Computed values

| compound | symmetry | case | theory | remark | result |
|---|---|---|---|---|---|
| La₂RuAlO₆ | P4/mmm | under 12 GPa | PBE | - | D(E) averaged from about 0.2 eV below to about 0.2 eV above EF 0.311 states/eV per atom; degree of spin polarisation around EF -12.42 %; largest local magnetic moment (spin contribution) 0.326 μ_B |
| TiCoGeSi₃ | C2 | - | PBE | - | D(E) averaged from about 0.2 eV below to about 0.2 eV above EF 0.672 states/eV per atom |
| W₃GeSi₅ | Cm | - | PBE | doubtful | D(E) averaged from about 0.2 eV below to about 0.2 eV above EF 0.116 states/eV per atom |
| Zr2Ge2TeO | P4mm | at 10 GPa | LDA | doubtful: the average over energy may be far from the value at the Fermi level itself, and can even change the other way | D(E) averaged from about 0.2 eV below to about 0.2 eV above EF 0.160 states/eV per atom |
| Sb | Pm-3m | at 1.5 GPa | PBEsol | - | D(E) averaged from about 0.2 eV below to about 0.2 eV above EF 0.456 states/eV per atom; average vF 16.43 10⁵ m/s |
| Tl₂La₂Sb₂O | Imm2 | - | PBE+D3(BJ) | - | D(E) averaged from about 0.2 eV below to about 0.2 eV above EF 0.310 states/eV per atom |
| Hf2NbTi2C5 | Imm2 | +2% biaxial strain in the (001) plane, other dimensions held | r2SCAN | - | D(E) averaged from about 0.2 eV below to about 0.2 eV above EF 0.202 states/eV per atom; strain energy 17.87 meV per atom; mean in-plane stress σ∥ (positive = tensile) 12.21 GPa |
| BiAlH₆ | Fm3̄m | - | SCAN | - | D(E) averaged from about 0.2 eV below to about 0.2 eV above EF 0.084 states/eV per atom |
| WIrO4 | Cmmm | -2.4% uniaxial strain along [010], other dimensions held | PW91 | - | D(E) averaged from about 0.2 eV below to about 0.2 eV above EF 0.286 states/eV per atom; strain energy 11.01 meV per atom; applied uniaxial stress (σ > 0 for tension) -13.36 GPa |
| Rh₂Se₃ | R3̄c | under 1.5 GPa | vdW-DF2 | doubtful | D(E) averaged from about 0.2 eV below to about 0.2 eV above EF 0.156 states/eV per atom |
| SnMoS₄ | P3m1 | - | r2SCAN+rVV10 | - | D(E) averaged from about 0.2 eV below to about 0.2 eV above EF 0.230 states/eV per atom |
| In₄NAsSb₂ | R3m | - | PBE | - | D(E) averaged from about 0.2 eV below to about 0.2 eV above EF 0.205 states/eV per atom |
| β-CoAl | - | - | LDA (VWN) | - | D(E) averaged from about 0.2 eV below to about 0.2 eV above EF 0.461 states/eV per atom; average vF 3.125 10⁵ m/s |
| SmPd₂Ga₂ | I4/mmm | -2.4% strain along [100], no Poisson relaxation | r2SCAN | doubtful: the cells may be in different spin or electronic states, so their differences needn't come from the stated change | D(E) averaged from about 0.2 eV below to about 0.2 eV above EF 1.065 states/eV per atom; degree of spin polarisation around EF 48.36 %; largest local magnetic moment (spin contribution) 5.350 μ_B |
| damiaoite (PtIn₂) | - | under biaxial strain of +2% in the (001) plane | r2SCAN | - | D(E) averaged from about 0.2 eV below to about 0.2 eV above EF 0.373 states/eV per atom; average vF 11.60 10⁵ m/s; strain energy 6.988 meV per atom; mean in-plane stress σ∥ (positive = tensile) 2.567 GPa |
| TaSi₂ | I4/mmm | at the lattice parameters of WSi₂ | PBEsol | - | D(E) averaged from about 0.2 eV below to about 0.2 eV above EF 0.269 states/eV per atom; average vF 7.797 10⁵ m/s |
| Hf2Ta3C5 | R-3m | +2% biaxial strain in the (0001) plane | PBEsol | - | D(E) averaged from about 0.2 eV below to about 0.2 eV above EF 0.286 states/eV per atom; strain energy 17.07 meV per atom; mean in-plane stress σ∥ (positive = tensile) 11.68 GPa |
| rock-salt LaAs | Fm-3m | - | PBEsol | doubtful | D(E) averaged from about 0.2 eV below to about 0.2 eV above EF 0.117 states/eV per atom |
| TaRuP2 | Pmm2 | on the lattice of TaNbP2 | PBE | - | D(E) averaged from about 0.2 eV below to about 0.2 eV above EF 0.672 states/eV per atom |
| InAlB₂Sb₄ | Cm | under biaxial strain of -2% in the (001) plane | TPSS | - | D(E) averaged from about 0.2 eV below to about 0.2 eV above EF 0.132 states/eV per atom |
| MoGeSi | Cmcm | +2% biaxial (010) strain at constant perpendicular cell length | PBEsol | doubtful | D(E) averaged from about 0.2 eV below to about 0.2 eV above EF 0.141 states/eV per atom |
| PdNiSi | F-43m | - | PBEsol | - | D(E) averaged from about 0.2 eV below to about 0.2 eV above EF 0.583 states/eV per atom; average vF 6.924 10⁵ m/s |
| AuNi₃In₄ | P3m1 | at the lattice parameters of AuPd₃In₄ | PBE | - | D(E) averaged from about 0.2 eV below to about 0.2 eV above EF 0.768 states/eV per atom |
| CuBiNF | P3m1 | - | PBEsol+D3(BJ) | - | D(E) averaged from about 0.2 eV below to about 0.2 eV above EF 0.632 states/eV per atom; average vF 4.059 10⁵ m/s |